Computed values

H2 K1 Rb1 (space group R3m, #160)
functional: r2SCAN meta-GGA
lowest optical phonon at the zone centre (negative if imaginary): 62.09 cm⁻¹
mean electronic relative permittivity: 2.633
long-wavelength refractive index (mean over directions): 1.623
birefringence (extraordinary less ordinary index): 0.013

Cd2 Hg1 Mg1 Te4 (space group Pm, #6)
functional: HSE06 hybrid DFT
lowest optical phonon at the zone centre (negative if imaginary): 24.35 cm⁻¹